{"compound": "Nb₆Mo₅Si", "space_group": "Immm, #71", "method": "r2SCAN meta-GGA", "imaginary part of the interband dielectric function at 3 eV": 23, "imaginary part of the interband dielectric function at 5 eV": 16}
{"compound": "Heusler LiPd₂Ge", "method": "r2SCAN meta-GGA", "imaginary part of the interband dielectric function at 3 eV": 6.6, "imaginary part of the interband dielectric function at 5 eV": 7.6}